First-principles data

crystal  symmetry  case  theory  remark  work function [eV]
barium silver silicide BaAgSi  Immm  (100) slab, 8.9 Å thin film  HSE06  -  2.99
Fe-Pt compound Fe3Pt  P6_3/mmc  (0001) slab, 19.2 Å thin film  PBEsol  -  5.02
La3PAs2  Immm  (001) surface, 19.3 Å film  HSE06  doubtful: this k-mesh is coarse for a metal  3.54
lanthanum iridium germanide LaIrGe  P2_13  (001) slab, 6.5 Å thin film  HSE06  -  3.47
titanium carbide Ti2C  P-3m1  (11-20) slab, 9.1 Å thin film  vdW-DF3-opt2  -  3.55
cobalt nickel boride CoNiB  Fdd2  (010) slab, 4.6 Å thin film  LDA  -  5.63
Sc-Zr-Ru-Ag compound ScZrRuAg  P4mm  (110) slab, 6.7 Å thin film  r²SCAN+D3(BJ)  -  3.93
indium tin telluride InSnTe  -  Ga dopant on a Sn site in a sheet, on 1 of 8 sublattice sites  HSE12  doubtful  5.32